- Mo₂C (space group Pbcn), vanadium diffusion by exchange with a vacancy, on Mo's site, paired with a vacancy of Mo, axes a < c < b, rich limits set by the pure elements or spontaneous vacancies, ignoring other compounds: DFT (r2SCAN) (remark: this method missed its lab check; a structure wasn't relaxed in its final electronic state; diffusion in real samples may be far faster) activation energy for diffusion including vacancy formation in the molybdenum-rich limit 5.05 eV, activation energy for diffusion including vacancy formation in the carbon-rich limit 4.79 eV